Calculated properties

H-terminated Si(001)-(2×1), band of the antisymmetric B-H stretch of BH2 bonded to two Si (one mode per cell) at the reacting site after the step BH3(g) + H* → BH2* + H2(g) (at a surface Si atom), 2.4 nm² cell by PBEsol (remark: not checked against measurements; the product may have lower forms) => infrared intensity per cell for polarization perpendicular to the surface 0.0 km/mol
(101) surface of α-cristobalite SiO2 with 4.9 Q³ silanols/nm², band of the bend of OH bonded to Si (mixed with the Si-O stretch of OH bonded to Si; the lower in wavenumber of 2 such; one mode per cell) at the reacting site before the step O-H* + HfCl4 → O-HfCl3* + HCl, 1.6 nm² cell by r2SCAN+rVV10 (remark: not checked against measurements) => infrared intensity per cell for polarization perpendicular to the surface 3.5 km/mol
hydroxylated monoclinic HfO2(-111), with 2.3 terminal OH and 2.3 bridging OH per nm², band of the bend of OH bonded to two Hf (the higher in wavenumber of 2 such; 2 modes per cell) at the reacting site before the step O-H* + SiMe3(NMe2) → O-SiMe3* + HNMe2, 1.3 nm² cell by r2SCAN+rVV10 (remark: not checked against measurements) => infrared intensity per cell for polarization perpendicular to the surface 2.0 km/mol
(0001) face of beta-Si3N4 carrying 6.0 NH2 sites and 6.0 NH sites per nm², band of the symmetric Si-N stretch of NH bonded to two Si (mixed with the rock of CH3 bonded to Si; symmetric Si-C stretch of CH3 bonded to Si; one mode per cell) at the reacting site after the step N-H* + SiMe2(NMe2)2 → N-SiMe2(NMe2)* + HNMe2, 1.5 nm² cell by rev-vdW-DF2 (remark: not checked against measurements; the product may have lower forms; less sure, as it couples to atoms that were held) => infrared intensity per cell for polarization perpendicular to the surface 2.2 km/mol